DFT results

CuAg3Sb4 (space group Cm) by PBEsol → D(E) averaged from about 0.4 eV below to about 0.4 eV above E_F 0.430 states/eV per atom, mixing energy relative to AgSb and CuSb in the Cmcm structure 16.43 meV atom⁻¹
orthorhombic VWGeSi3 (space group #38), neutral Ge-on-Si antisite (Ge_Si) (next to 3 Ge, 2 Si, 2 V and 3 W), periodic cell with 36 atoms by r²SCAN → average outward movement of the atoms coordinating the defect site 0.021 Å, maximum displacement of a host atom from its unrelaxed position 0.028 Å
trigonal NaRhS2 (space group #164), (10-10)-oriented surface, d_slab = 9.3 Å by WC → IP 4.70 eV
V2CrPd (space group Ama2) by LDA (remark: doubtful: it includes the strain energy of another functional's geometry) → mixing energy relative to Cr3Pd and V3Pd in the Pm-3n structure 1.122 meV atom⁻¹
cubic potassium hexafluoronickelate(IV) (K2NiF6) (space group #225) by HISS → computed lowest direct bandgap 5.619 eV
Co2PdNi4 (space group R3m) by PBEsol+DMFT → maximum dynamically screened moment of a d shell in the paramagnetic state 1.136 μ_B, largest unscreened (instantaneous) d-shell local moment 1.724 μ_B, QP mass enhancement 2.584
C15 NbCo2 (space group Fd-3m), Lu substituting for Nb, 1 in 8 by v2-sregTM (remark: doubtful: the cells may be in different spin or electronic states, so their differences needn't come from the stated change) → D(E) averaged from about 0.4 eV below to about 0.4 eV above E_F 1.267 states/eV per atom, net spin magnetic moment per cell 21.18 μ_B
LuMoN3 (space group R3c) by HSE06 → volume 12.2 Å^3/atom
tetragonal ZrGaSe (space group #129), neutral Ga interstitial (Ga_i), pure-element reservoirs, 24-atom supercell by r2SCAN-L (remark: doubtful: it includes the strain energy of another functional's geometry) → defect formation enthalpy ΔH_f 0.92 eV
orthorhombic Ti5Ge2Bi (space group #69), As on the Ge site (As_Ge), site fraction 1/8 by r2SCAN-L → D(E) averaged from about 0.4 eV below to about 0.4 eV above E_F 0.994 states/eV per atom
orthorhombic Sr3MnN3 (space group #63), Cd on the Mn site (Cd_Mn), site fraction 1/4 by r²SCAN → energy of substitution 2.72 eV
rhombohedral BaSrScBiO6 (space group #146) by SOGGA (remark: doubtful: the cell and its end members may not have kept one structure) → mixing energy relative to Ba2ScBiO6 and Sr2ScBiO6 in the R-3 structure 7.791 meV atom⁻¹
Sr2ZnPBi (space group Cmc21), (100) surface, 8.8 Å film by HSE06 → computed lowest direct bandgap 1.008 eV
tetragonal Cd2Hg3Zn3S8 (space group #81), Bi on the Cd site (Bi_Cd) (site 1 of 2), site fraction 1/4 by HSE06 → computed largest gap near E_F 1.481 eV, computed E_gap (HOMO-LUMO) 0.000 eV
trigonal TeP2O6F2 (space group #147) by SevenNet-l3i5+D3(BJ) (machine-learned potential) → volume 14.4 Å^3/atom
Li2BaSiSTe2Se (space group Cm) by PET-OMat-S (machine-learned potential) → transverse sound velocity v_t of the polycrystalline aggregate 1.819 km s⁻¹, Debye temperature from elastic constants 199.1 K
monoclinic Y6AuAg5 (space group #10), (001)-oriented surface, d_slab = 15.2 Å by r²SCAN → D(E) averaged from about 0.2 eV below to about 0.2 eV above E_F 0.741 states/eV per atom
HfTiSi, (101) thin film, ~10 Å thick, indexed on the ordered crystal's axes by PBEsol → D(E) averaged from about 0.2 eV below to about 0.2 eV above E_F 1.195 states/eV per atom
Mg2ZnO3 (space group Cmc21), (100) surface, 9.8 Å film by HSEsol → IP 6.51 eV
orthorhombic RhSn4 (space group #68) by PBEsol → volume 22.7 Å^3/atom
Hf4ZrSSe9 (space group P3m1), neutral Zr-on-Hf antisite (site 4 of 4), 45-atom cell by r2SCAN+D3(BJ) → average outward movement of the atoms coordinating the defect site 0.019 Å, maximum displacement of a host atom from its unrelaxed position 0.019 Å
La8As4PSe3 (space group R-3m), neutral As vacancy (site 1 of 2), 32-atom cell, from the pure elements by MACE-MPA-0 (machine-learned potential) → defect formation enthalpy ΔH_f 3.63 eV
orthorhombic YCu2Zn (space group #62), (100)-oriented surface, d_slab = 10.2 Å by HSE06 (remark: doubtful: it includes the strain energy of another functional's geometry) → surface energy per unit area 1.35 J m-2
cubic In4SbP3 (space group #215) by MACE-MPA-0 (machine-learned potential) → arithmetic mean of the Voigt and Reuss shear moduli 23.23 GPa, VRH Young's modulus 61.57 GPa, highest Gamma-point phonon wavenumber of the calculated cell 291.4 cm⁻¹, mixing energy relative to InP and InSb in the F-43m structure 36.19 meV atom⁻¹, isotropic Poisson ratio (VRH) 0.325, hardness (Vickers, empirical estimate) 3.508 GPa
HfZr2Cr2N5 (space group C2/m), (001) surface, 9.8 Å film by r²SCAN → magnetic moment per atom 0.64 μ_B/atom
monoclinic CoPdNi2Si4 (space group #6) by SevenNet-0 (machine-learned potential) → arithmetic mean of the Voigt and Reuss shear moduli 35.59 GPa, VRH Young's modulus 99.40 GPa, isotropic Poisson ratio (VRH) 0.397
monoclinic PtPd6Au2 (space group #12), (100)-oriented surface, d_slab = 8.3 Å by HSE06 → work function 5.14 eV
tetragonal V2Al3 (space group #83) by SevenNet-l3i5 (machine-learned potential) → arithmetic mean of the Voigt and Reuss shear moduli 31.09 GPa, VRH Young's modulus 86.40 GPa, elastic modulus C11 166.6 GPa, elastic modulus C12 116.0 GPa, elastic modulus C13 115.2 GPa, elastic modulus C33 150.7 GPa
La3CuAl3Si2 (space group P-62m) by r²SCAN → D(E) averaged from about 0.4 eV below to about 0.4 eV above E_F 0.441 states/eV per atom
tetragonal Sn4S5 (space group #87), (001)-oriented surface, d_slab = 11.1 Å by r²SCAN → work function 4.71 eV
triclinic MgZn7S4Se4 (space group #1), neutral Zn vacancy (V_Zn) (site 4 of 7), pure-element reservoirs, 32-atom supercell by LDA (remark: doubtful: it includes the strain energy of another functional's geometry) → defect formation enthalpy ΔH_f 3.59 eV
tetragonal TiPd2 (space group #139), Ga on the Pd site (Ga_Pd), site fraction 1/18 by r²SCAN → D(E) averaged from about 0.4 eV below to about 0.4 eV above E_F 0.528 states/eV per atom